First-principles data

compound & space group & system & method & average Cu 2p3/2 core-electron binding energy (CEBE) in the core-hole approach [eV] & largest Cu 2p3/2 core-level shift between any two sites [eV] \\
\hline
LiCu₃AlSbO₆ & No. 5 & element: Cu & r²SCAN, with a core hole & 932.34 & 0.01 \\